Q: What does PBE+D3 give for SnGe3O8 (space group Cmmm) (+2.4% uniaxial strain along [010], other dimensions held)?
A: The mean electron effective mass is 0.20 m_e.

Task: estimate the GGA-PBE result for In3AlN4 (indium aluminum nitride) (space group Pm) (remark: doubtful: the gap is so narrow that the bands may be inverted).
Answer: mean electron effective mass 0.06 m_e

Q: What does PBE+D3(BJ) give for As4P3Cl3 (space group Pc) ((001) plane strained biaxially by +0.75%)?
A: The mean electron effective mass is 0.52 m_e.

Task: estimate the rSCAN result for strontium carbide-II (under uniaxial strain of -2% in the [001] direction).
Answer: mean electron effective mass 0.51 m_e

Q: What does WC give for In2BP2As (space group Imm2) (remark: doubtful: the gap is so narrow that the bands may be inverted)?
A: The mean electron effective mass is 0.27 m_e.

Task: estimate the PBE+D3(BJ) result for Mg2CdCaSe4 (magnesium cadmium calcium selenide) (space group Cm) ((001) plane strained biaxially by +1%).
Answer: mean electron effective mass 0.19 m_e

Task: estimate the GGA-PBEsol result for HfZr2GeO8 (space group P2/m).
Answer: mean electron effective mass 0.63 m_e

Task: estimate the r²SCAN+D4 result for ZnAl2SiO6 (space group P-3m1) (P = 4.5 GPa).
Answer: mean electron effective mass 0.44 m_e

Task: estimate the WC result for cubic KBH4 (space group F-43m) (-1% uniaxial strain along [110]) (remark: doubtful).
Answer: mean electron effective mass 0.65 m_e

Task: estimate the GGA-PBE result for Ba2SrTi3O9 (barium strontium titanium oxide) (space group Pm).
Answer: mean electron effective mass 0.82 m_e

Task: estimate the PBE+D3(BJ) result for InGa2AlO6 (indium gallium aluminum oxide) (space group R3) (under uniaxial strain of -0.75% in the [1-100] direction).
Answer: mean electron effective mass 0.26 m_e

Task: estimate the GGA-PBE result for Ge3Si3N8 (space group P-6) (-2% biaxial strain in the (0001) plane).
Answer: mean electron effective mass 0.39 m_e